RPBE//rev-vdW-DF2 predicts that SiH3CH3(ads) on NiSi2(111) with Si termination and a precoverage of 15.6 Si/nm² (slab cell with a surface area of 1.15 nm²) (remark: the same calculation in rev-vdW-DF2 missed its lab check on clean surfaces) has a surface binding energy of the adsorbate, Eb (negative if bound) of 0.15 eV and a shift in adsorption energy vs. the clean surface (positive if weaker) of 0.01 eV.
vdW-DF2 gives atomic N adsorbed on Co(0001), with a full layer of H in fcc hollows (coverage 1.19 per nm²) (remark: not checked against measurements; at best metastable, as a reacted form is lower in r2SCAN+rVV10) an adsorption energy, negative when adsorption is favourable of -3.62 eV and an energy of adsorption from half an isolated N2 molecule of 1.50 eV.
r2SCAN+rVV10//rev-vdW-DF2 gives Ti(C6H6)2* on Si-terminated C54-TiSi2(111) with 1.7 preadsorbed C6H6* per nm² (slab cell with a surface area of 1.82 nm²) (remark: the same calculation in rev-vdW-DF2 missed its lab check on clean surfaces) a surface binding energy of the adsorbate, Eb (negative if bound) of -1.22 eV.
rev-vdW-DF2 predicts that adsorbed Si3H8 on the Ni-terminated δ-phase Ni2Si(100) slab (lattice parameters b < a < c) with a preadsorbed CO coverage of 5.7 nm⁻² (slab cell with a surface area of 1.05 nm²) (remark: this method missed its lab check on clean surfaces; the layer rearranges into a higher form than its reference, and a lower one may exist; it may split as it lands) has a surface binding energy of the adsorbate, Eb (negative if bound) of -1.44 eV.